Simulation summary

NbW2Mo5 in I4/mmm, neutral molybdenum antisite on the tungsten site (MoW), 32-atom supercell
functional: r²SCAN
mean outward shift of the defect site's first shell of neighbours: -0.002 Å
largest shift of a host atom: 0.002 Å

In3AlN4 in Amm2, neutral indium vacancy (VIn) (site 2 of 2), relative to the pure elements, supercell of 32 atoms
functional: HSE06
remark: doubtful: it includes the strain energy of another functional's geometry
formation energy: 6.13 eV

LaCu3S3 in R-3, Ti substituting for La, 1 in 4
functional: HSE06
lattice constant a: 6.782 Å
lattice constant c: 19.45 Å
mean distance from the doped site to its 6 nearest neighbours: 2.634 Å
change in volume per atom: -3.861 %

MgCu2SnSe4 in Pmn21
functional: PET-OMat-S (machine-learned potential)
formation energy: -0.51 eV per atom